Simulation summary

In₂CrF₅ (space group #12) by r2SCAN+U+rVV10 -> minimum chromium–fluorine bond distance d_min 1.90 Å, minimum indium–fluorine bond distance d_min 2.53 Å